DFT results

1. tetragonal K1 Na1 Te2 Zn1 [I-4m2, #119]: GGA-PBEsol Debye temperature from elastic wave velocities 147.9 K
2. orthorhombic Au1 C2 Sc1 [Amm2, #38]: r²SCAN formation energy from the elements 0.24 eV atom⁻¹
3. SnSi5N8 [Pm]: PET-MAD-S 1.6 (machine-learned potential) compression modulus 190 GPa
4. orthorhombic ordered Mg<sub>0.75</sub>Zn<sub>0.25</sub>Se [Amm2, #38], +2% (010) biaxial strain: GGA-PBEsol (remark: without LO-TO splitting) highest-frequency Γ mode without LO–TO splitting 300 cm⁻¹
5. cubic Ba1 F6 Sn1 [Fm-3m, #225], +1.6% (001) biaxial strain: PBEsol+D3 strain energy 4.359 meV per atom, direction-averaged in-plane stress σ<sub>ip</sub> (positive for tension) 1.751 GPa
6. orthorhombic Ag1 Al5 [Pmmm, #47]: LDA density of electronic states g(E) within roughly 0.2 eV on either side of the Fermi level 0.376 states/eV per atom
7. tetragonal Ca1 Sb1 Y1 [P4/nmm, #129]: PET-OMat-S (machine-learned potential) compression modulus 44 GPa
8. Cu5Ge [P2/m]: r²SCAN+SOC atomic volume 12.0 Å³/atom
9. monoclinic Bi1 In1 O4 [P2/c, #13], -1.5% (001) biaxial strain: r²SCAN (remark: without LO-TO splitting) highest-frequency Γ mode without LO–TO splitting 684 cm⁻¹
10. tetragonal Ga1 Ge1 Mn1 [P4/nmm, #129], -3.6% biaxial strain in (100), no Poisson relaxation: GGA-PBEsol (remark: without LO-TO splitting) highest-frequency Γ mode without LO–TO splitting 319 cm⁻¹
11. rhombohedral Hf1 S6 Sn1 Zr1 [R3, #146]: LDA atomic volume 21.3 Å³/atom
12. hexagonal B6 Hf2 Y1 [P6/mmm, #191]: GGA-PBEsol density of electronic states g(E) within roughly 0.2 eV on either side of the Fermi level 0.163 states/eV per atom, Hill shear modulus 222.8 GPa, VRH Young's modulus 505.2 GPa, elastic constant C<sub>11</sub> 543.7 GPa, elastic constant C<sub>12</sub> 51.79 GPa, elastic constant C<sub>13</sub> 116.1 GPa
13. trigonal ordered AlP<sub>0.5</sub>As<sub>0.375</sub>Sb<sub>0.125</sub> [P3m1, #156]: GFN1-xTB (tight binding) atomic volume 21.9 Å³/atom
14. tetragonal Be1 Ge1 N2 [I-42d, #122]: GGA-PBEsol lowest zone-center optical phonon frequency (negative if imaginary) 256.4 cm⁻¹, orientationally averaged electronic relative permittivity ε<sub>r</sub>,∞ 5.289, static refractive index n(0) averaged over directions 2.300, birefringence n<sub>∥</sub> − n<sub>⊥</sub> relative to the optic axis 0.017
15. cubic Cu1 Sn2 [Fm-3m, #225]: GGA-PBEsol formation energy from the elements -0.01 eV atom⁻¹
16. orthorhombic Hf4 In1 Mg1 Nb4 [Cmmm, #65]: GGA-PBEsol density of electronic states g(E) within roughly 0.2 eV on either side of the Fermi level 0.908 states/eV per atom, Hill shear modulus 48.72 GPa, VRH Young's modulus 128.0 GPa, Poisson's ratio (Voigt–Reuss–Hill average) 0.314, longitudinal sound velocity v<sub>l</sub> (polycrystalline) 4.176 km s⁻¹, transverse wave speed c<sub>T</sub> in a polycrystalline solid 2.177 km s⁻¹
17. tetragonal Al1 Ca1 Zn3 [I4mm, #107], 2 GPa: r²SCAN+D3(BJ)+SOC density of electronic states g(E) within roughly 0.2 eV on either side of the Fermi level 0.378 states/eV per atom
18. cubic Sn1 Ti3 [Pm-3m, #221], -0.8% (001) biaxial strain: WC atomic volume 17.4 Å³/atom
19. trigonal In2 Rh2 Sn1 [P-3m1, #164], -3% (0001) biaxial strain: HSEsol lowest zone-center optical phonon frequency (negative if imaginary) 132.9 cm⁻¹
20. monoclinic ordered Sc<sub>0.5</sub>Al<sub>0.5</sub>N [C2/m, #12]: PET-OMAD-S (machine-learned potential) atomic volume 9.8 Å³/atom
21. cubic Ag1 Nb6 Pt1 [Pm-3, #200]: HSE06 density of electronic states g(E) within roughly 0.2 eV on either side of the Fermi level 0.863 states/eV per atom
22. monoclinic Br2 Cl1 H1 Rb4 [P2/m, #10]: GGA-PBEsol Hill shear modulus 7.32 GPa, VRH Young's modulus 18.63 GPa, Poisson's ratio (Voigt–Reuss–Hill average) 0.272, longitudinal sound velocity v<sub>l</sub> (polycrystalline) 2.737 km s⁻¹, transverse wave speed c<sub>T</sub> in a polycrystalline solid 1.531 km s⁻¹
23. tetragonal Au4 Mg2 Rh1 [I4/mmm, #139]: r²SCAN+rVV10 formation energy from the elements -0.37 eV atom⁻¹
24. monoclinic C2 F2 O6 Rb5 Tl1 [Pm, #6]: HSE06 (remark: doubtful: the cell and its end members may not have kept one structure) E<sub>mix</sub> (ref. Tl<sub>3</sub>CO<sub>3</sub>F and Rb<sub>3</sub>CO<sub>3</sub>F, both P63/m) -6.621 meV per atom
25. SnSiO4 [I-4], +3% biaxial strain in the (001) plane: GGA-PBEsol atomic volume 18.5 Å³/atom
26. monoclinic ordered Mg<sub>0.5</sub>Cd<sub>0.5</sub>HOF [Pm, #6]: LC-ωPBE calculated E<sub>g</sub> 10.44 eV
27. orthorhombic Ba1 Sb2 Sn1 Zn1 [Cmc2<sub>1</sub>, #36]: GGA-PBEsol (remark: without LO-TO splitting) highest-frequency Γ mode without LO–TO splitting 153 cm⁻¹
28. monoclinic Pb5 S6 Sr1 [C2/m, #12]: r²SCAN calculated E<sub>g</sub> 1.32 eV
29. tetragonal Ag1 Al2 Ru3 Ti2 [I-4m2, #119]: PET-MAD-S 1.6 (machine-learned potential) compression modulus 178 GPa
30. monoclinic Au1 Nb1 [P2<sub>1</sub>/m, #11]: r²SCAN (remark: without LO-TO splitting) highest-frequency Γ mode without LO–TO splitting 236 cm⁻¹
31. monoclinic Cd1 Cu2 S2 Se2 Sn1 [C2, #5]: r²SCAN mass density 5.281 g/cm^3, average nearest-neighbour interatomic distance 2.381 Å, lattice parameter a 12.51 Å, b 5.706 Å, c lattice constant 5.722 Å, angle β between the conventional lattice vectors a and c 116.7 °
32. PbBrI [R-3m], +1% biaxial strain in the (0001) plane: HSE06+D3 calculated minimum direct band gap 3.027 eV, strain energy 0.630 meV per atom, direction-averaged in-plane stress σ<sub>ip</sub> (positive for tension) 0.276 GPa